dissociation of adsorbed CH<sub>2</sub>OH into adsorbed HCHO and H on W(110)
functional: RPBE//rev-vdW-DF2
remark: not checked against measurements
reaction energy at infinite separation of the adsorbed species: -1.17 eV

4H-silicon carbide, vacancy–boron defect pair (VC–BSi), C on h and Si on k, m = 0 μB at charge +1, m = 1 μB at charge 0, q = +1 in a metastable configuration
functional: DD-r2SCAN
remark: such values missed their lab check
luminescence band width at 0 K for capture of an electron by the defect with charge +1: 0.35 eV
luminescence band width at 0 K for capture of a hole by the defect with charge 0: 0.39 eV

Cu [Fm-3m], O-P pair (interstitial O and P on Cu's site), 108-site supercell, 3.98 Å apart, sharing 1 host neighbour, O beside 6 Cu
functional: r2SCAN
off-centre shift of phosphorus relative to its lattice site: 0.04 Å

acetic acid adsorbed on amorphous SiO2 with 4.1 Si-CH3 per nm², coverage 0.69 per nm², reacted: C3H7O2 (with CH3 from the surface, on Si)
functional: r2SCAN+rVV10
remark: not checked against measurements; one small patch, and a learned potential made the glass; other products may be lower
reactive adsorption energy relative to the gas-phase molecule (negative = exothermic): -1.11 eV

layered hexagonal (held flat) GaN with Dy on 16.7% of the cation sites, stress-free, one quasi-random Ga40Dy8N48 cell
functional: HSE06 on r2SCAN+rVV10 geometries
remark: not checked against measurements; 4f levels left out
VBM relative to wurtzite, aligned at the anions: 0.71 eV
E<sub>CBM</sub> − E<sub>CBM</sub>(wurtzite), aligned at the anions: -0.14 eV

ZrCuSi<sub>2</sub> [P4/nmm], r2SCAN-relaxed structure
functional: PBEsol
ρ₀λ product along a (constant mean free path approximation): 13.5 ×10⁻¹⁶ Ω m²
(ρ₀λ)_c, constant mean free path: 22.8 ×10⁻¹⁶ Ω m²
ρ×λ figure of merit (constant mean free path, from the isotropic average of the conductivity tensor): 15.6 ×10⁻¹⁶ Ω m²

Pca2₁ Hf<sub>0.5</sub>Zr<sub>0.5</sub>O<sub>2</sub> with 6.25% Gd on cation sites, compensated by vacancies on 1.56% of O sites, (001) film, -3% biaxial strain, Hf<sub>15</sub>Zr<sub>15</sub>Gd<sub>2</sub>O<sub>63</sub> SQS cell, homogeneous polarization switching via Pbcm with O crossing the cation planes
functional: PBEsol
remark: not checked against measurements
transition-state energy for polarization switching, relative to the initial polar state: 109.6 meV per formula unit
ΔE between final and initial polarization states, E<sub>final</sub> − E<sub>initial</sub>, with dopants kept on their original sites: 2.2 meV per formula unit
c-axis spontaneous polarization, half the polarization change on switching: 65.3 μC/cm²

gallium phosphide [F-43m], Be_Ga at the ISF on the (111) plane, defect charge of -1
functional: PBEsol on rescaled r2SCAN geometries (VASP)
remark: not checked against measurements; uncertain by about 0.005 eV from the potential step across the fault
dopant segregation energy at the site closest to the fault plane, taken from the side of the polar fault with the lower dopant energy, negative values meaning segregation is favored: 0.041 eV
dopant segregation energy at the most favorable site near the fault, taken from the side of the polar fault with the lower dopant energy, negative values meaning segregation is favored: 0.005 eV

monoclinic As2Se3 [P21/c], interstitial Ti
functional: r2SCAN+rVV10
nearest-neighbour Ti–Se distance, charge state +4: 2.39 Å
nearest-neighbour Ti–Se distance, charge state +3: 2.44 Å
nearest-neighbour Ti–Se distance, charge state +2: 2.63 Å
nearest-neighbour Ti–Se distance, charge state 0: 2.42 Å
nearest-neighbour Ti–Se distance, charge state -2: 2.44 Å

non-crystalline InGaZnO<sub>4</sub>, O atom (bonded to 2 Ga and 1 Zn; 3.40 Å from the defect) at an O vacancy holding one H (charge -1; as H on metal; the missing O was bonded to 2 In, 1 Ga and 1 Zn; nearest metals Zn at 1.6 Å, Ga at 2.2 Å, In at 2.4 Å, Ga at 3.1 Å and In at 3.3 Å)
functional: HSE06 on r2SCAN geometries
remark: such values missed their lab check; a learned potential made the glass; metals trap two of the electrons, and in HSE06 such forms are almost never as stable as charge +1
¹⁷O C_Q: 4.10 MHz

amorphous In-Ga-Zn-O (In:Ga:Zn = 4:1:1), In atom (bonded to 6 O; 2.60 Å from the defect) at interstitial H (charge +1; as a hydroxyl; nearest metals In at 2.6 Å, Zn at 2.6 Å, In at 2.7 Å, In at 2.8 Å and Ga at 3.2 Å)
functional: HSE06 on r2SCAN geometries
remark: such values missed their lab check, which had only other elements; a learned potential made the glass
QCC C_Q for In-115: -143 MHz

HCOOH(ads) → HCO(ads) + OH(ads) on Cl-covered Mo(110), initial Cl coverage 5.3 atoms nm⁻², supercell area of 1.12 nm²
functional: r2SCAN+rVV10//rev-vdW-DF2
remark: the same calculation in rev-vdW-DF2 missed its lab check on clean surfaces' barriers; the layer rearranges into a higher form than its reference, and a lower one may exist
E<sub>a</sub> from the adsorbed reactant: 0.31 eV
reverse activation barrier from the separately adsorbed products: 1.92 eV
TS energy shift, covered minus clean surface, gas-referenced: 0.73 eV

gas-phase dissociative electron attachment e⁻ + ZnEt(vinyl) → ZnEt⁻ + C2H3
functional: PBE0-D3(BJ)//ωB97X-D3(BJ)
remark: not checked against measurements
thermochemical reaction threshold ΔE(0 K): 2.56 eV

diamond cubic Si [Fd-3m], Te on Si's site next to interstitial O, charge 0, atom: O with 2 Si at 1.60 to 1.63 Å, part of the defect
functional: HSE06 ΔSCF on r2SCAN geometries
remark: such values missed their lab check; one k-point can split like atoms by about 0.3 eV
ΔE<sub>B</sub>(O 1s) relative to O_i (q = 0): 0.42 eV

initially unpassivated ruthenium (0001) surface with fluorine adsorbed to an areal density of 15.9 atoms/nm², reaction 1/2 F2(g) → F(surface), 0.76 nm² supercell
functional: rev-vdW-DF2//r2SCAN+rVV10
remark: r2SCAN+rVV10 missed its lab check
ΔE<sub>r</sub> averaged over coverage from 0 to this value: -2.66 eV
mean reaction energy between 11.9 nm⁻² and this coverage: -1.90 eV

InMo6S8 [R-3], r2SCAN structure
functional: PBEsol
ρ₀λ product along a (constant mean free path approximation): 43.5 ×10⁻¹⁶ Ω m²
(ρ₀λ)_c, constant mean free path: 26.9 ×10⁻¹⁶ Ω m²
ρ×λ figure of merit (constant mean free path, from the isotropic average of the conductivity tensor): 36.1 ×10⁻¹⁶ Ω m²